Calculated properties

DFT-r2SCAN run on Pt4AgTiCu4 (Pmmm, orthorhombic) finished: lowest optical phonon at the zone centre (negative if imaginary) = 43.49 cm⁻¹
r2SCAN+SOC run on MgV4AlC2 (P-6m2, hexagonal) finished: volume = 13 Å³/atom
DFT-HSE06 run on stannite Ag2CdGeSe4 finished: computed smallest direct gap = 0.864 eV
DFT-r2SCAN run on ordered Mg0.5Zn0.5S0.5Se0.5 (P6_3mc, hexagonal), at 1 GPa finished: change in volume = -1.527 %
LAK run on Mg3NbIr4 (P4/mmm, tetragonal) finished: density of states within about 0.2 eV of the Fermi level = 0.219 states/eV per atom
PET-OMAD-S (machine-learned potential) run on InGa3As2Sb2 (Amm2), at 8 GPa finished: volume = 24 Å³/atom
DFT-PBEsol run on FrCs4HBr4 (I4/m), +1.5% uniaxial strain along [100] finished: energy relative to the unstrained cell = 0.521 meV/atom, uniaxial stress, positive in tension = 0.250 GPa
DFT-r2SCAN run on Ni2CuAl (Pmmm, orthorhombic) finished: volume = 11 Å³/atom
DFT-r2SCAN run on Ca2AuN (R3m, rhombohedral) finished: lattice constant a = 3.631 Å, lattice constant c = 21.26 Å, density = 5.976 g/cm³, mean distance to the nearest neighbour = 2.602 Å
HISS run on ordered GaP0.2As0.6Sb0.2 (R3m, rhombohedral), +2.25% axial strain along [11-20] at fixed cross-section finished: computed band gap = 0.8 eV
WC run on K2NaYI6 (R3) (remark: doubtful: it includes the strain energy of another functional's geometry) finished: energy of formation = -1.8 eV/atom
HSE06+D3(BJ) run on W3MoS5Se3 (P3m1), +1.6% uniaxial strain along [11-20] finished: volume = 18 Å³/atom